ordered In0.5Ga0.5SnO3 (R3, no. 146) by GGA-PBEsol -> CBM effective mass 1.00 m₀
Bi6Se2Te7 (C2/m) by rSCAN -> CBM effective mass 0.14 m₀
SnSiO4 (F-43m) by DFT-LDA -> CBM effective mass 0.51 m₀
WMoTe4, sheet by vdW-DF-cx -> CBM effective mass 0.42 m₀
Ge2SbScTe5 (P3m1, no. 156), (0001)-plane biaxial strain: +1.5% by GLLB-SC -> CBM effective mass 0.27 m₀
AgCr2K3O8 (P-3m1, no. 164) by r²SCAN (remark: doubtful) -> CBM effective mass 2.70 m₀
SrPbHfTiO6 (Pmmm), -1.5% biaxial strain in the (001) plane by DFT-LDA (remark: doubtful) -> CBM effective mass 0.70 m₀
ordered W0.5Mo0.5SSe (P-6m2, no. 187) by DFT-LDA -> CBM effective mass 0.62 m₀
HfO2 (Pca2_1, no. 29) by GGA-PBE -> CBM effective mass 1.92 m₀
LaTiTaO6 (Pna21) by TPSS (remark: doubtful) -> CBM effective mass 2.16 m₀
ordered Sr0.5Ca0.5O (P-6m2, no. 187), -1% axial strain in the [1-100] direction by WC (remark: doubtful) -> CBM effective mass 0.75 m₀
greenockite (CdS), strained +6.75% in shear between [11-20] and [0001] by GGA-PBE -> CBM effective mass 0.12 m₀; vs experimental value: unstrained CdS (P63mc): electron mass 0.21 m_e (average weighted mass)